We ran DFT (r2SCAN) on an O atom (bonded to 1 In and 3 Zn; 2.91 Å from the defect) at interstitial H (charge +1; as a hydroxyl; nearest metals Ga at 2.5 Å, Zn at 2.5 Å, Zn at 2.5 Å, Zn at 2.6 Å and Zn at 2.9 Å) in amorphous In-Ga-Zn oxide (In:Ga:Zn = 1:1:4) (remark: not checked against measurements; a learned potential made the glass; without the cell's charged background, about 0.2 eV higher per unit of positive charge; with the core hole its sign may differ) and found that its initial-state O 1s core-level binding energy shift relative to the O average in the defect-free film is 0.26 eV and its O 1s BE shift (initial state only, same atom, defective minus pristine) is 0.20 eV.

We ran r2SCAN+rVV10 + harmonic transition-state theory on rescaled r2SCAN geometries and vibrations on H migration by the interstitial mechanism in NiAl (Pm-3m) (no tunneling) (remark: not checked against measurements) and found that its base-10 logarithm of the diffusivity D (m²/s) at 100 °C is -14.0, its base-10 logarithm of the diffusivity D (m²/s) at 400 °C is -10.5, its base-10 logarithm of the diffusivity D (m²/s) at 800 °C is -8.9, its activation energy for diffusion from the Arrhenius slope at 400 °C is 0.57 eV and its log₁₀ of the diffusivity prefactor in m²/s at 400 °C is -6.2.

We ran ωB97M-V/C-PCM//B3LYP-D4 on the aqueous oxidation of the Ge-H bond of GeH(GeH3)F-H (a cluster model of germanium) by H2O2 (3 further explicit waters, etchant at 1 mol/L, multistep oxidation) (remark: this method missed its lab check) and found that its G(reactant complex) − G(separated reactants) at 25 °C is 26.1 kJ/mol, its ΔGIM relative to the sum of the isolated reactants (adduct intermediate, T = 25 °C) is 79.2 kJ/mol and its Gibbs energy ΔG of the post-reactive complex relative to the reactants at infinite separation (25 °C) is -353.6 kJ/mol.

When orthorhombic BaZn5 (Cmcm) (r²SCAN geometry, cell setting with c < b < a) is calculated with r2SCAN + Boltzmann transport with a constant mean free path (remark: not checked against measurements), the transverse Lorentz-force magnetoresistance Δρ/ρ (mean over three axes, B × MFP = 100 T nm) is 3.9 %, the transverse Lorentz-force magnetoresistance Δρ/ρ (mean over three axes, B × MFP = 1000 T nm) is 76 %, the orbital LMR at B × MFP = 100 T nm (mean of three axes) is 1.4 % and the orbital LMR at B × MFP = 1000 T nm (mean of three axes) is 23 %.

When the aqueous half-reaction [Cu(OH)4]⁻ + e⁻ ⇌ [Cu(OH)4]²⁻ is calculated with LC-ωPBE-D3(BJ)/SMD//B3LYP-D4 with no outer waters and a literature proton hydration energy (remark: the same calculation in ωB97M-V/SMD missed its lab check; the method's mean absolute error on like measurements is 0.44 V), the standard redox potential (vs. SHE) is 0.49 V.

When the reaction O-H* + TiCl4 → O-TiCl3* + HCl on Cu2O(100) surface bearing 5.6 bridging OH groups per nm², representing the native oxide of copper (1.43 nm² periodic slab, gas held at 10 Pa) is calculated with transition-state theory on optB88-vdW//r2SCAN+rVV10 (remark: r2SCAN+rVV10 missed its lab check on sticking probabilities; includes a rearrangement of the surface; with estimated vibrations), the Arrhenius activation energy for reaction from the adsorbed state (250 °C) is 0.43 eV and the log10 of the surface reaction rate constant relative to the adsorbed state, k in s⁻¹, T = 250 °C is 8.1.

When tetragonal Pt5HgP (P4/mmm) (cell and coordinates from the r²SCAN meta-GGA) is calculated with PBEsol + Boltzmann transport with a constant relaxation time (remark: the same calculation in r2SCAN missed its lab check on Hall coefficients for a constant mean free path; a component's sign depends on the scattering that is assumed), the ordinary Hall coefficient for B ∥ a and ωcτ ≪ 1 at 295 K (RH < 0 for electrons) is 1.76 ×10⁻¹⁰ m³/C, the ordinary part of the weak-field Hall coefficient at 295 K for H//c (RH < 0 if electron-like) is -1.04 ×10⁻¹⁰ m³/C and the directionally averaged low-field Hall coefficient R0 at T = 295 K is 0.826 ×10⁻¹⁰ m³/C.

We ran hybrid DFT (HSE06) on substitutional Rh on the Hf site (Rh_Hf) in monoclinic HfO2 (P2_1/c) (M_tot = 1 μ_B at q = -2, M_tot = 0 μ_B at q = -3, metastable state at q = -2) (remark: such barriers missed their lab check, and real ones can be far lower) and found that its classical electron trapping barrier from configuration-coordinate potential energy curves, defect charge -2 before capture is 0.12 eV and its non-radiative electron-capture barrier by Marcus theory, starting from charge state -2 is 0.10 eV.

We ran DFT (PBEsol) on Hf-doped wurtzite Al0.75Sc0.25N with Hf on 12.5% of cation sites and charge-compensating vacancies on 4.17% of cation sites (fully relaxed, single Al28Sc12Hf6N48 SQS) (remark: the same calculation in r2SCAN+rVV10 missed its lab check) and found that its basal-plane high-frequency permittivity ε∞,11, 3 ∥ c is 5.67 and its ε∞ (E ∥ c) is 6.08.

We ran LAK on r2SCAN geometries on an O atom (bonded to 2 In, 1 Ga and 1 Zn; 2.89 Å from the defect) at interstitial H (charge -1; as H on metal; nearest metals Zn at 1.5 Å, Ga at 2.5 Å, Ga at 2.7 Å, In at 2.9 Å and Ga at 3.0 Å) in amorphous InGaZnO4 (cooled at 3 K/ps) (remark: such values missed their lab check; a learned potential made the glass; usually not the lowest form at this charge; includes a lasting rearrangement of the glass) and found that its ¹⁷O NMR quadrupolar coupling parameter C_Q is 2.61 MHz.

We ran ωB97X-D3(BJ) on TS(InCl3 + SiHCl3 → In(SiCl3)Cl2 + HCl, gas-phase silylation) (via the spin-singlet route) and found that its r(H–Cl) for the bond being formed is 1.56 Å and its Mayer bond order of the forming H-Cl bond is 0.47.

When an isolated system of one neutral phosphorus atom and one neutral osmium atom (lowest-energy state found, μ > 0 for Os(δ+) polarity) is calculated with scalar-relativistic r2SCAN, the dipole at 1.2 Å internuclear separation is -1.47 D, the dipole at 1.3 Å internuclear separation is -0.89 D, the dipole at 1.4 Å internuclear separation is -0.50 D, the dipole at 1.5 Å internuclear separation is -0.13 D, the dipole at 1.6 Å internuclear separation is 0.13 D and the dipole at 1.8 Å internuclear separation is 0.45 D.

We ran PBE0-D3(BJ) on the gas-phase reaction ZrF4 → ZrF3 + F and found that its initial-state Zr-F bond length for the ligand that is lost is 1.891 Å, its total Wiberg-Mayer bond order to the dissociating ligand is 0.84, its relaxed bond force constant k_relaxed for the bond that dissociates is 410 N/m, its Bader fragment charge of the leaving ligand before dissociation is -0.70 e and its electronic dissociation energy to frozen fragments is 663 kJ/mol.

When CHCHCC adsorbed on Ru(10-15) is calculated with RPBE//rev-vdW-DF2 (remark: the same calculation in rev-vdW-DF2 missed its lab check), the formation energy (reference species: CH4(g), H2(g)) is 4.96 eV.

When a Ga atom (bonded to 5 O; to 4 O without the defect; 2.38 Å from the defect) at interstitial H (charge -1; as a hydroxyl; nearest metals Ga at 2.4 Å, In at 2.7 Å, In at 2.9 Å, Zn at 2.9 Å and In at 3.1 Å) in amorphous In-Ga-Zn oxide (In:Ga:Zn = 2:1:1) is calculated with HSE06 on r2SCAN geometries (remark: such values missed their lab check; a learned potential made the glass; the structure isn't a minimum in HSE06; it may ionize in a larger cell; metals trap two of the electrons, and in HSE06 such forms are almost never as stable as charge +1; includes a lasting rearrangement of the glass), the C_Q (e²qQ/h) of ⁷¹Ga is -17.4 MHz.

We ran transition-state theory on r2SCAN+rVV10 on MoCl5 adsorbed on a full inhibitor layer of ethanethiol (bound by EtSH → C2H5S* + ½ H2; 6.1 per nm²), less one molecule per cell, on bare W(110) (1.48 nm² cell) (remark: not checked against measurements; the inhibitors move aside, over an unknown barrier; with estimated vibrations) and found that its activation energy of non-dissociative desorption at 400 °C (Arrhenius) is 4.29 eV, its log10 of the attempt frequency for molecular desorption in s⁻¹ at 400 °C is 18.7, its log10(k_des/s⁻¹) for molecular desorption at 250 °C is -22.6, its log10(k_des/s⁻¹) for molecular desorption at 400 °C is -13.4 and its log10(k_des/s⁻¹) for molecular desorption at 550 °C is -7.6.

When dissociative ionization of gaseous AsH(CF3) into As(CF3) + H⁺ + 2 e⁻ by electron impact is calculated with CCSD(T)//ωB97X-D3(BJ) (remark: not checked against measurements), the reaction threshold energy from thermochemistry at 0 K is 16.51 eV.

We ran B3LYP-D4/C-PCM with no outer waters on the Cu(OH)4²⁻ ion in water solution (square planar, doublet) and found that its distance from the most positive H to its bonded O atom is 0.968 Å, its zero-point vibrational energy is 127.8 kJ/mol, its harmonic frequency ω of the symmetric stretching vibration of the bonds around Cu is 432 cm^-1 and its coordination number of the Cu center is 4.

We ran RPBE on SiH3Cl on unpassivated, bare Rh(111) (coverage 1.01 per nm², reacted: split into SiCl (on Rh) and 3 × H (on Rh), 3 Si-H bonds opened) and found that its shortest Si-Rh bond length between adsorbate and surface is 2.30 Å.

When Al on Ru's site in a stack of amorphous Al2O3 between Ru(0001) electrodes (electrode surface layer at interface 1, local coordination 1×O + 9×Ru, areal concentration 10.5×10¹³ cm⁻²) is calculated with LAK (remark: one site in one model; not checked against measurements), the formation energy at the electrode's Fermi level, against fcc Al and hcp Ru is -1.78 eV.

When the cleavage of chain-like *C6 into 2 *CCC on the Al-terminated (110) facet of Al3Ti (chain-C6: a chain of bare carbon atoms) is calculated with harmonic transition-state theory on r2SCAN+rVV10//rev-vdW-DF2 (remark: the same calculation in rev-vdW-DF2 missed its lab check on barriers; the surface itself rearranges), the log10 of the forward rate constant in s⁻¹ at 200 °C is 9.7, the log10 of the forward rate constant in s⁻¹ at 300 °C is 10.3, the log10 of the forward rate constant in s⁻¹ at 400 °C is 10.7 and the log10(k_rev/s⁻¹) at 300 °C, per site at unit coverages is -7.1.

When Ni/Si-terminated NiSi(111) with one Ni atom 0.5 Å below the surface replaced by In (cell edges b₀ < a₀ < c₀) is calculated with r2SCAN+rVV10 on rescaled rev-vdW-DF2 geometries (remark: the same calculation in rev-vdW-DF2 missed its lab check on pure metals; a host atom moved far off its site; reference state: metastable, as a structure with a displaced host atom lies over 1 eV lower), the segregation energy relative to the equivalent site 4.0 Å below the surface (negative if this site is favored) is -3.16 eV.

We ran optB86b-vdW on r2SCAN geometries on Li migration by the vacancy mechanism in TiN (Fm-3m) (on Ti's site, paired with a vacancy of Ti) (remark: not checked against measurements; activation energies built on it missed their lab check) and found that its Em (3D) is 3.35 eV and its E_saddle,max (solute hops) − E_min (solute–vacancy pair) is 1.73 eV.

We ran r2SCAN + Boltzmann transport with electron-phonon scattering on WC-type MoP (remark: this method missed its lab check on Hall coefficients for a constant mean free path) and found that its ordinary Hall coefficient for B ∥ a and ωcτ ≪ 1 at 295 K (RH < 0 for electrons) is 1.04 ×10⁻¹⁰ m³/C, its ordinary part of the weak-field Hall coefficient at 295 K for H//c (RH < 0 if electron-like) is -3.86 ×10⁻¹⁰ m³/C, its directionally averaged low-field Hall coefficient R0 at T = 295 K is -0.592 ×10⁻¹⁰ m³/C and its 295 K Hall mobility calculated from directional means (phonon scattering only) is 5.4 cm²/(V s).

When substitutional Ce on the Al site (Ce_Al) in wurtzite AlN (P6_3mc) is calculated with DFT (r2SCAN), the nearest-neighbour distance dNN of Ce (neighbour: N), charge 0 is 2.22 Å, the Ce off-site displacement, q = 0 is 0.01 Å, the nearest-neighbour distance dNN of Ce (neighbour: N), charge -1 is 2.25 Å and the Ce off-site displacement, q = -1 is 0.03 Å.

We ran ωB97M-V without VV10//ωB97X-D3(BJ) on gaseous HfCl(NH2)2 (name: diamidochlorohafnium) (remark: not checked against measurements) and found that its isotropic static electronic polarizability is 12.3 Å³.

When pyridine adsorbed on Ru(0001) surface covered by disordered RuO2 with 3.8 OH/nm² (Ru native-oxide model) (in-plane cell area 1.57 nm²) is calculated with transition-state theory on r2SCAN+rVV10 (remark: not checked against measurements; includes a rearrangement of the surface; one patch of a glass that a learned potential made), the activation energy of non-dissociative desorption at 250 °C (Arrhenius) is 1.58 eV, the log10 of the attempt frequency for molecular desorption in s⁻¹ at 250 °C is 17.3, the log10(k_des/s⁻¹) for molecular desorption at 150 °C is -1.5, the log10(k_des/s⁻¹) for molecular desorption at 250 °C is 2.1, the log10(k_des/s⁻¹) for molecular desorption at 350 °C is 4.5 and the log10(k_des/s⁻¹) for molecular desorption at 450 °C is 6.3.

We ran DFT (r2SCAN) on substitutional C on the La site (C_La) in A-La2O3 (net charge +1, at the O lattice position having 4 La atoms 2.37 to 2.45 Å away) (remark: such values missed their lab check, which had only other elements) and found that its initial-state La 3d core-level binding-energy shift relative to the perfect crystal, averaged over 3 atoms 2.5 Å from the defect center is 0.18 eV, its initial-state La 3d core-level binding energy shift relative to the pristine crystal for an atom 3.9 Å from the defect center is 0.04 eV and its initial-state La 3d core-level binding-energy shift relative to the perfect crystal, averaged over 3 atoms 4.5 Å from the defect center is 0.25 eV.

When Si (Fd-3m) is measured, the defect level above the valence band is 0.27 eV (for Mn, double donor, interstitial) and the defect level above the valence band is 0.25 eV (for Mn, double donor +/++, interstitial). We ran DFT (r2SCAN) on Mn in an interstitial position (Mn_i) in diamond cubic Si (spin-polarized, total moment 5 μB at charge state +2 and 4 μB at charge state +1) (remark: this method missed its lab check) and found that its (2+/+) CTL above the VBM is 0.03 eV and its (2+/+) CTL below the CBM is 0.75 eV.

When gaseous AlC4Cl2H10NO in the saturated vapor over solid Al2(dmae)2Cl4 (P21/c molecular solid, 2 f.u. in each primitive cell, hypothetical packing borrowed from the analogous gallium compound) is calculated with PBE0-D4//rev-vdW-DF2 (remark: the same calculation in rev-vdW-DF2 missed its lab check on differences between like compounds; melting and decomposition are ignored; this method overstates metal-organics' vapor pressures, on average over tenfold), the vapor mole fraction yi at P_sat = 1 Torr is 0.00056.

We ran r2SCAN on r2SCAN+rVV10 geometries on a free-standing (112) film of 6 cation layers cut from anatase (I41/amd) TiO2 (with 4 H2O taken up on each face per 29 Å² cell) (remark: not checked against measurements; these methods wrongly put other TiO2 phases below rutile) and found that its E_rel (refs. bulk P42/mnm rutile and free H2O, 0 K) is -317.9 meV per cation and its relative energy of the corresponding bulk phase (bulk rutile, P42/mnm, taken as zero) is -42.5 meV per cation.

We ran r2SCAN+rVV10 on Zr(NMe2)4 adsorbed on bare CoSi2(111), ending in a Si-Co-Si trilayer (coverage 0.91 per nm², intact) and found that its sum of the net atomic Bader charges over the adsorbate is -0.73 e and its change in surface work function due to the adsorbate is -2.02 eV.